When a sheet of ZrTaSn2Se8 (P2/m) (1 layer) is calculated with rVV10, the formation enthalpy is -0.5 eV per atom.
When Al3CuPd2La3 (P-62m, No. 189) is calculated with r2SCAN+SOC, the calculated Eg is 0.0 eV.
We ran r2SCAN+rVV10 on Ni2PdCo2(10-11) (R-3m, No. 166) (8.8 Å film) and found that its DOS near EF (about ±0.2 eV) is 0.992 states/eV per atom, its spin polarization P close to the Fermi level is -69.63 % and its largest local spin magnetic moment μ_spin is 2.099 Bohr magnetons.
We ran SG4 on a selenium-for-phosphorus substitution (Se_P) (site 3 of 4) in Al5Ga2P4As3 (R3m, No. 160) (1 in 16) and found that its calculated largest spacing between adjacent energy levels near the Fermi level is 0.699 eV and its calculated HOMO-LUMO energy gap ΔEHL is 0.000 eV.
We ran DFT-r2SCAN on Cr6WMoTi4 (I4/mmm, No. 139) (remark: doubtful: a missing or small moment may come from starting with too little spin, or none) and found that its mass density is 7.931 g/cm^3, its average distance from each atom to its closest neighbor is 2.593 angstrom, its cell parameter a is 4.254 angstrom, its unit cell dimension c is 18.12 angstrom, its W–neighbour distance averaged over the 8 closest atoms is 2.582 angstrom and its Mo–neighbour distance averaged over the 8 closest atoms is 2.582 angstrom.
When WZrO4(1 1 0) (I41/amd, No. 141) (3.5 Å film) is calculated with DFT-HSE06 (remark: doubtful), the electron affinity (EA) is 3.5 eV.
When Fe9PtPd2 (P-3m1) is calculated with MACE-MPA-0 (machine-learned potential), the formation enthalpy is 0.0 eV per atom.
We ran DFT-r2SCAN on D019 InTi3 (P63/mmc, No. 194) (remark: doubtful: the average over energy may be far from the value at the Fermi level itself, and can even change the other way) and found that its DOS near EF (about ±0.4 eV) is 1.124 states/eV per atom.
When AcSbOSe2 (P4/nmm, No. 129) is calculated with DFT (LDA), the lowest zone-center optical phonon frequency (negative if imaginary) is -87.53 cm^-1.
When a mercury-for-gold substitution (Hg_Au) in InAuBa2O4 (P4/mmm, No. 123) (1 in 4) is calculated with DD-r2SCANH, the calculated HOMO-LUMO energy gap ΔEHL is 1.470 eV, the net spin magnetisation per cell is 1 Bohr magnetons and the largest local spin magnetic moment μ_spin is 0.253 Bohr magnetons.
We ran DFT-PBEsol on Al5Ga3As6Sb2 (R3m, No. 160) and found that its calculated HOMO-LUMO energy gap ΔEHL is 0.000 eV.
When a neutral hydrogen-site vacancy (V_H) (site 2 of 5) in InNH5OF4 (P-1, No. 2) (24-atom cell) is calculated with GW (G₀W₀@r2SCAN), the calculated HOMO-LUMO energy gap ΔEHL is 5.491 eV.